Computed values

| crystal | symmetry | system | functional | remark | result |
|---|---|---|---|---|---|
| fluorinated (-111) facet of m-HfO2 carrying 18.3 F per nm² | - | recoil ejection of F from the surface, kick 50° from the outward normal at a random open azimuth to the F atom, which has 1 F-Hf bond to the surface and is outermost, 1.31 nm² cell at 0 K, one trajectory after a recoil of 11.14 eV | r2SCAN molecular dynamics | - | local magnetic moment in the atomic spheres of the F at 7.96 fs 0.00 Bohr magnetons; local magnetic moment in the atomic spheres of the F at 18.35 fs 0.00 Bohr magnetons; local magnetic moment in the atomic spheres of the F at 30.29 fs 0.00 Bohr magnetons; local magnetic moment in the atomic spheres of the F at 43.11 fs 0.36 Bohr magnetons; local magnetic moment in the atomic spheres of the F at 57.76 fs 0.44 Bohr magnetons |
| 4H-silicon carbide | - | Ga-for-C substitution (GaC), 4H polytype, hexagonal (h) C site, neutral, 1 unpaired electron, averaged over directions | HSE06 (partly with r2SCAN force constants) + T-matrix and Boltzmann transport | the same calculation in r2SCAN missed its lab check; leaves out scattering by the defect's spin or reorientation; rough, as its electronic state depends on the k-points | n_defect for a 10% reduction in κL at room temperature 8e+17 per cm³; n_defect for a 50% reduction in κL at room temperature 1.8e+19 per cm³ |
| gas-phase conversion of WOCl2I2 to WOClI3 via protonolysis by HI with release of HCl | - | - | ωB97M-V//ωB97X-D3(BJ) | this method missed its lab check on transition metals' reaction enthalpies | ΔH_rxn at 298 K 12.3 kJ mol⁻¹; Gibbs free energy of reaction at 100 °C and 1 bar 11.4 kJ mol⁻¹; Gibbs free energy of reaction at 200 °C and 1 bar 11.6 kJ mol⁻¹; Gibbs free energy of reaction at 300 °C and 1 bar 11.8 kJ mol⁻¹; Gibbs free energy of reaction at 400 °C and 1 bar 12.0 kJ mol⁻¹ |
| monoclinic ZrO2 | P21/c | In on Zr's site, charge 0, spin 1/2, about C1 symmetry, nucleus: O with 3 Zr at 2.18 to 2.30 Å and 1 In at 2.20 Å, 2.63 Å from the atom with the most spin | PBEsol on HSE06 geometries | a lower, rearranged state exists | ¹⁷O Fermi contact term -0.22 MHz; ¹⁷O dipolar hyperfine coupling T (A∥ = a_iso + 2T) -4.21 MHz; ¹⁷O quadrupole coupling constant -1.40 MHz; local spin population from Voronoi analysis 0.025 electrons |
| dangling bond on a Ga atom bonded to three As, with Cl added, near the interface of Al2O3 on In0.5Ga0.5As(110) | - | 1.1 Å into the In0.5Ga0.5As from interface 1, the upper (110) face of In0.5Ga0.5As against Al2O3 | HISS | one site in one model; the site was built around H, so may be tight; a lower structure may be missing; the passivant also bonds to other atoms; not checked against measurements | dissociation energy for release of a free Cl atom, defect charge q = 0 in both initial and final states 3.76 eV; Eb vs. free Cl atom (EF = EV of In0.5Ga0.5As, positive when bound) 2.58 eV; Eb vs. free Cl atom (EF = Ev + Eg/2 in In0.5Ga0.5As, > 0 if bound) 3.00 eV; energy cost of removing the bound Cl as a free atom with EF at the conduction band edge of In0.5Ga0.5As 3.42 eV |
| 3.12 cat.% Sr-doped tetragonal HfO2 (P42/nmc) with 1.56% compensating plus 3.12% uncompensated vacancies on the O sites | - | stress-free, one quasi-random Hf31SrO61 cell | r2SCAN+rVV10 | not checked against measurements; the tetragonal cell is distorted, and is tetragonal only on average | shortest axis of the pseudocubic unit cell 5.072 Å; intermediate axis length of the pseudocubic unit cell 5.081 Å; longest pseudocubic axis 5.140 Å |
| amorphous InGaZnO4 slab bearing 6.9 OH per square nanometer of surface | - | band of the O-H stretch of hydrogen-bonded OH bonded to two Zn (one mode per cell) at the reacting site before the step O-H* + O-AlMe2* → (O)2AlMe* + CH4 (earlier: AlMe3 monomer binds at O-H and loses Me as CH4), 1.2 nm² cell | PBEsol | such values missed their lab check in r2SCAN+rVV10; one small patch, and a learned potential made the glass | vibrational frequency in the harmonic approximation 3307 cm-1 |
| amorphous In-Ga-Zn oxide (In:Ga:Zn = 2:1:3) | - | In atom (neighbours O at 2.05, 2.17, 2.20, 2.22 and 2.26 Å; nearest metal Zn at 3.29 Å; 2.57 Å from the defect) at interstitial H (charge +1; as a hydroxyl; nearest metals In at 2.5 Å, In at 2.6 Å, Ga at 2.6 Å, Zn at 2.7 Å and In at 2.7 Å) | r2SCAN ΔSCF | not checked against measurements; a learned potential made the glass; without the cell's charged background, about 0.2 eV higher per unit of positive charge | ΔBE(In 3d) relative to the In mean in the defect-free film 0.34 eV |
| hydroxylated α-cristobalite SiO2(101) with 4.9 single silanols per nm² | - | reaction O-Mn(EtCp)* + H2O → O-Mn(OH)* + EtCpH (co-reactant's ligand exchange; following O-H* + Mn(EtCp)2 → O-Mn(EtCp)* + EtCpH; the grafted Mn is bonded to one O and one OH of the surface), 1.63 nm² cell | transition-state theory on rev-vdW-DF2//r2SCAN+rVV10 | r2SCAN+rVV10 missed its lab check on barriers; the products lie above the transition state | decadic logarithm of the rate per available site in 1/s, from the gas phase over the barrier, at 1 Torr and 100 °C 3.1; decadic logarithm of the rate per available site in 1/s, from the gas phase over the barrier, at 1 Torr and 200 °C 2.8; decadic logarithm of the rate per available site in 1/s, from the gas phase over the barrier, at 1 Torr and 300 °C 2.6; decadic logarithm of the rate per available site in 1/s, from the gas phase over the barrier, at 1 Torr and 400 °C 2.5; log k (base 10, s⁻¹) referenced to the adsorbed state, T = 100 °C 5.9; log k (base 10, s⁻¹) referenced to the adsorbed state, T = 200 °C 7.2 |
| reaction Mo(CH2CHCH2)Cp(CO)2* → MoCp(CO)2* + CH2CHCH2* on Mo(321) precovered with 6.6 CO per nm² | - | 1.67 nm² cell | optB88-vdW//rev-vdW-DF2 | the same calculation in rev-vdW-DF2 missed its lab check on clean surfaces' barriers; the barrier may be far too high, as the path may not begin at the reactant's lowest pose; any barrier to entering the layer is left out; the saddle is mainly another motion than the bond's breaking | transition-state level on the energy profile, with the gas-phase reactant as zero -2.92 eV |
| amorphous Ga-Zn oxide (Ga:Zn = 5:1) | - | Ga atom (bonded to 4 O at 1.81 to 1.92 Å), defect-free, quenched sample 5 | LAK on r2SCAN geometries | such values missed their lab check; a learned potential made the glass | ⁷¹Ga quadrupole coupling C_Q (eQV_zz/h) 17.5 MHz |
| reaction Rh(C2H4)2(acac)* → Rh(CH3C(O)CHC(CH2)O)(C2H4)2* + H* on Rh(211) precovered with 7.3 CO per nm² | - | 1.78 nm² cell, acac: acetylacetonate | harmonic transition-state theory on optB88-vdW//rev-vdW-DF2 | the same calculation in rev-vdW-DF2 missed its lab check on clean surfaces' barriers; may be too fast, as any rise to the separated fragments isn't counted | log10 of the forward rate coefficient in s⁻¹ at 200 °C 4.5; log10 of the forward rate coefficient in s⁻¹ at 300 °C 5.8; log10 of the forward rate coefficient in s⁻¹ at 400 °C 6.7; log₁₀ of the reaction probability per gas-surface collision at 300 °C, without blocking by the layer 0.0 |
| alpha-Al2O3 | R-3c | N on O's site next to Zn on Al's site, in its lowest form at each charge | HSE06 | not checked against measurements | (0/−) thermodynamic transition level above the valence band edge 2.04 eV; pressure coefficient of ε(0/-1) − EV 0 meV/GPa; pressure coefficient of the depth of the (0/-1) charge transition level below the conduction band edge 51 meV/GPa |
| reaction Si2Cl6* → SiCl2SiCl3* + Cl* on Si-terminated PtSi(011) (axes b < a < c) precovered with 3.8 CH3 per nm² | - | 1.58 nm² cell | RPBE//rev-vdW-DF2 | DFT didn't follow the whole path | transition-state level on the energy profile, with the gas-phase reactant as zero 1.44 eV; difference in gas-referenced transition-state energy between the covered and clean surfaces (covered − clean) 0.25 eV |
| silicon | - | Au–Sn defect pair (AuSi–SnSi), charge +1, spin 1, about C3v symmetry, nucleus: Si with 4 Si at 2.35 to 2.36 Å, 7.72 Å from the atom with the most spin, mean of 6 alike | r2SCAN on HSE06 geometries | the ground state is unsure | local spin population from Voronoi analysis 0.015 electrons |
| antimony in place of an tungsten atom in amorphous W4N | - | mean over sites | r2SCAN | not checked against measurements; a learned potential made the glass; only 2 sites gave a value; sites were chosen for an easy hop of the host's atom | energy gained on bringing a W vacancy from far away to a neighbouring site 0.94 eV; migration barrier into a neighboring W vacancy 0.53 eV; excess activation energy of vacancy-mediated hopping over W's own (hop barrier difference less vacancy binding) -1.36 eV |
| zirconium orthosilicate | I4_1/amd, tetragonal | Al–P defect pair (AlSi–PSi), in its lowest form at each charge | DD-r2SCAN | the pair may not be bound; not checked against measurements | lowest principal value of the force dipole tensor at defect charge q = -2, Fermi level at the top of the valence band (positive when it dilates the crystal) 11.4 eV; P2 (principal elastic dipole components ordered P1 ≤ P2 ≤ P3, positive = expansive), q = -2, EF = E_VBM 13.4 eV; largest elastic dipole eigenvalue at charge -2, Fermi energy at the valence-band maximum (positive if the lattice expands) 29.0 eV |
| magnesia | - | Hf-for-Mg substitution (HfMg), charge +1, 1 unpaired electron, no free-carrier scattering, 1e20 defects/cm³ | HSE06 (partly with r2SCAN force constants) + T-matrix and Boltzmann transport | the same calculation in r2SCAN missed its lab check on dopants that give free carriers; the defect's scattering is probably a little low; leaves out scattering by the defect's spin or reorientation | phonon thermal conductivity at room temperature with defect-induced force-constant changes but no mass difference 42.8 W m-1 K-1 |
| h-boron nitride | P6_3/mmc, hexagonal | antisite N on the B sublattice (NB), net spin 0 μB at charge 0 and 1 μB at charge -1 | DD-r2SCAN | the same atoms are lower as another defect | (0/−) thermodynamic transition level above the valence band edge 5.69 eV; (0/−) thermodynamic transition level below the conduction band edge 1.05 eV |
| gaseous Ir(OMe)2 | - | name: dimethoxoiridium | G0W0@ωB97X-D3(BJ)//ωB97X-D3(BJ) | not checked against measurements; a ground state's spin is unsure | IE of occupied level 1, numbered from the top with degenerate levels merged 8.1 eV; IE of occupied level 2, numbered from the top with degenerate levels merged 8.2 eV; IE of occupied level 3, numbered from the top with degenerate levels merged 8.4 eV; IE of occupied level 4, numbered from the top with degenerate levels merged 8.4 eV; IE of occupied level 5, numbered from the top with degenerate levels merged 8.9 eV; IE of occupied level 6, numbered from the top with degenerate levels merged 11.2 eV |
| extra O atom at an interstitial site near the amorphous HfO2/amorphous Al2O3 interface | - | 3.1 Å into the amorphous HfO2 from interface 1, bonded to 2 Hf + 1 O at charge +2, bonded to 3 Hf at charge -2 | HSE06 | one site in one model; a metastable level; the glass itself may hold the carrier; not converged with the cell's size; this method missed its lab check | E(+2/+1) − EV, with EV of amorphous HfO2 0.95 eV; conduction band minimum of amorphous HfO2 minus the (+2/+1) charge transition level 4.61 eV; E(+2/+1) − EV, with EV of amorphous Al2O3 1.11 eV; conduction band minimum of amorphous Al2O3 minus the (+2/+1) charge transition level 4.32 eV |
| non-crystalline In-Zn oxide of metal composition In:Zn = 1:3 | - | In atom (bonded to 6 O; 3.81 Å from the defect) at an O vacancy (charge 0; the missing O was bonded to 1 In and 3 Zn; nearest metals Zn at 1.6 Å, Zn at 1.8 Å, Zn at 1.8 Å, In at 2.6 Å and Zn at 3.1 Å) | r2SCAN | not checked against measurements; a learned potential made the glass; with the core hole its sign may differ | initial-state ΔBE(In 1s) vs. the In mean in the defect-free film -0.04 eV; In 1s BE shift (initial state only, same atom, defective minus pristine) -0.05 eV |
| unmodified RuAl (110) surface | - | ordered monolayer of the sulfonic acid C10H5F17O3S (R-SO3H → RSO3* + ½ H2, R = 1H,1H,2H,2H-perfluorodecyl) | optB88-vdW on rev-vdW-DF2 geometries | this kind of calculation missed its lab check; r2SCAN+rVV10's magnetism here may be an artefact | SAM packing density with the lowest energy per adsorbate (2.28 vs 2.66 vs 3.19) 3.19 molecules/nm² |
| gallium-doped Hf0.5Zr0.5O2 in the polar Pca2_1 phase, Ga on 12.5% of cation sites with compensating V_O on 3.12% of O sites | - | (111) film at 0% biaxial strain, one quasi-random Hf14Zr14Ga4O62 cell, uniform polarization reversal through the tetragonal structure | HSE06 on r2SCAN+rVV10 geometries | not checked against measurements; the tetragonal structure is distorted; the reversed state isn't stable | energy barrier to the tetragonal phase 12.8 meV per formula unit |
| interstitial H near the interface of amorphous SiO2 on β-Ga2O3(-201) | - | 1.6 Å into the amorphous SiO2 from interface 2, bonded to 1 O at charge +1, bonded to 1 Ga at charge -1 | r2SCAN | one site in one model; one charge is only metastable; the H stays a proton, with its electrons on the stack's own atoms; not converged with the cell's size; its depth differs with its charge; the same calculation in HSE06 missed its lab check | thermodynamic transition level ε(+1/0) relative to the β-Ga2O3 VBM 4.73 eV |
| Zr in place of one Pd atom 1.9 Å below the Pd(100) surface | - | - | r2SCAN+rVV10 on rescaled rev-vdW-DF2 geometries | the same calculation in rev-vdW-DF2 missed its lab check on pure metals | substitutional energy of Zr at the Pd site (μ_Zr and μ_Pd from the pure solids) -4.38 eV; impurity segregation energy, E(this site) − E(same site type 3.9 Å deep) -0.27 eV |
| amorphous phase of In-Ga-Zn-O with 3:1:1 cation stoichiometry | - | In atom (bonded to 6 O; 3.28 Å from the defect) at an O vacancy holding two H (charge 0; as two H on metals; the missing O was bonded to 1 In and 2 Ga; nearest metals Ga at 2.0 Å, Ga at 2.2 Å, In at 2.7 Å, In at 3.4 Å and In at 3.6 Å) | HSE06 on r2SCAN geometries | such values missed their lab check, which had only other elements; a learned potential made the glass | C_Q (e²qQ/h) of ¹¹⁵In 170 MHz |
| Cl-doped MgZnO2 (Pmc2₁), 6.25% Cl_O, 2.6×10²¹ cm⁻³ | - | ordered alloy, periodic array of neutral dopants, site beside 2 Mg and 2 Zn, at the undoped r2SCAN lattice, site symmetry m, no spin-orbit coupling | r2SCAN | not checked against measurements; another form is close in energy, and other methods may prefer it | valence-band shift ΔEv relative to the undoped crystal, aligned at the host cores -0.119 eV; VBM spectral weight 88 %; chlorine character of the valence band edge 1.0 %; doping-induced conduction band edge shift (aligned at the host cores) 0.032 eV; Bloch spectral weight of the CB edge 96 %; Cl contribution to the conduction band minimum 3.1 % |
| O diffusion along the Σ7 (111) twist grain boundary in fcc Cu | - | - | r2SCAN | this method missed its lab check | O interstitial migration barrier along [3-2-1] 0.90 eV; O interstitial migration barrier along [14-5] 0.90 eV |
| wurtzite GaN | P63mc | Fe on Ga's site next to interstitial H, net spin 5 μB at charge +1 and 4 μB at charge 0, in a metastable form at charge 0 | DD-r2SCAN + one-dimensional multiphonon theory with HSE06 coupling | a lower electronic state was found; other routes probably dominate; depends on where the coupling is taken; such values missed their lab check badly, and real capture can be far faster | direct multiphonon hole capture cross-section at room temperature, charge state 0 1.8e-22 cm² |
| rutile titania | P4_2/mnm, tetragonal | F–F defect pair (FO–FO), charge 0, spin 1, about C2 symmetry, nucleus: Ti with 6 O at 2.00 to 2.03 Å, with the most spin, mean of 2 alike | PBEsol on HSE06 geometries | - | local spin population from Voronoi analysis 0.379 electrons |
| Ge4SeS3 | P-1 | interstitial Ta, an ordered alloy | r2SCAN+rVV10 | the spin is unsure; a lower state may be missing | number of unpaired electrons (q = +5) 0.0; number of unpaired electrons (q = +4) 1; number of unpaired electrons (q = +3) 2; number of unpaired electrons (q = +1) 0.0; number of unpaired electrons (q = -1) 2; number of unpaired electrons (q = -2) 1 |